DFT results

An O atom (bonded to 1 Ga and 3 Zn; 3.70 Å from the defect) at an O vacancy (charge 0; the missing O was bonded to 1 Ga and 2 Zn; nearest metals Zn at 1.5 Å, Ga at 1.7 Å, Zn at 1.9 Å, Zn at 3.2 Å and Zn at 3.5 Å) in amorphous InGaZnO4 (cooled at 3 K/ps) was studied in LAK on r2SCAN geometries (remark: such values missed their lab check; a learned potential made the glass), where its ¹⁷O quadrupolar coupling constant C_Q equals 2.16 MHz.